crystal	symmetry	case	functional	remark	result
Zr3HfS7Se	P3m1	Nb_Zr (site 1 of 3), 1 out of 9	HSE06+D3(BJ)	doubtful: it includes the strain energy of another functional's geometry	substitution energy 2.60 eV
Cr2Se2ClI	Pmm2	-	revTPSS	-	total magnetic moment per atom 1.00 μB per atom
In2CuAgSe4	I-42m	S_Se, 1 out of 16	HSE06	-	substitution energy -0.03 eV
(100)-oriented PtSnO4 surface	Cmmm	13.1 Å thin film	r2SCAN	-	CBM depth below vacuum 6.89 eV